Compound  Symmetry  Functional  Remark  Highest-frequency Γ mode without LO–TO splitting [cm-1]  lab value
tetragonal RuO2 (ruthenium(IV) oxide)  P42/mnm  GGA-PBE  without LO-TO splitting  671  highest zone-centre phonon 716 cm⁻¹ (rutile, single crystal, B2g, highest of Raman-active modes only, Raman scattering)